DFT results

Ti3TaCo4Cu4 (Pmm2, #25) by EAM (force field) (remark: without LO-TO splitting) → highest zone-center phonon 314 cm⁻¹
Mg2SiO4 (magnesium orthosilicate) (P-3m1, #164), -2.4% biaxial strain in the (0001) plane, other dimensions held by rMS-RPBEl → electron effective mass 0.41 electron masses
Hf3Zr2VN6 (P3m1, #156), +2% biaxial strain in the (0001) plane by r2SCAN+D3(BJ) → calculated band gap 0.0 eV
WMoO6 (P4/mmm, #123), at 5 GPa by PET-OMAD-S (machine-learned potential) → volume 13 Å³ per atom